DFT results

Calculations on GdLu₇Mo₁₂O₄₈ (P1) with r²SCAN yield a density ρ of 6.20 g/cc, a decomposition energy (negative if stable) of 8 meV per atom and an atomisation energy per atom of 6.20 eV atom⁻¹.